First-principles data

AsHfSi (P4/nmm) was studied in the Boltzmann equation for a metal (on r2SCAN's electron-phonon coupling, with PBEsol's spin-orbit correction), where its conduction-electron mean free path at 300 K calculated with r2SCAN plus any correction for spin-orbit interaction equals 8.9 nm, its phonon contribution to the electrical resistivity at 300 K at the r2SCAN level, with any spin-orbit coupling (SOC) correction included equals 19.41 micro-ohm cm, its electrical resistivity of a square nanowire 8 nm wide at 300 K (r2SCAN, with any SOC correction) equals 30.5 micro-ohm cm, its Drude relaxation time at 300 K (r2SCAN, with any spin-orbit correction) equals 9.8 fs, its ratio of the resistivity along the least conductive direction to that along the most conductive equals 4.92 and its electrical resistivity due to phonon scattering at 300 K along the least resistive direction equals 14.26 micro-ohm cm.
O6ScY3 (R-3) was studied in BSE on r2SCAN, where its X-ray linear dichroism (XLD) at the oxygen K edge equals 2.25 Mb and its BSE core-exciton binding energy of the first O K-edge peak equals 1.0 eV.
Within r2SCAN+U, Ni2O8PbV2 (I4_1cd) is found to have a bulk elastic modulus of 95 GPa.
Mg3BN3 (P63cm) (temperature: 900, bands: hse06, carriers: holes, doping: 19) was studied in strained cells' levels (r2SCAN, without spin-orbit coupling), where its hole deformation potential equals 1.6 eV.
Within r²SCAN, Co4TaV (F-43m) is found to have a magnetic moment per atom of 1.14 μB/atom.
Al3RuSc2 (P6_3/mmc) was studied in r2SCAN+rVV10, where its G equals 77 GPa and its Young's modulus equals 190 GPa.
Within r²SCAN, double perovskite La2LiO6Os is found to have a G of 57 GPa and a Young's modulus of 146 GPa.
SSe2Zn3 (Cc) was studied in r2SCAN+rVV10, where its theoretical density equals 5.00 g cm⁻³, its energy above the convex hull of competing phases equals 5 meV per atom and its energy of cohesion equals 3.13 eV per atom.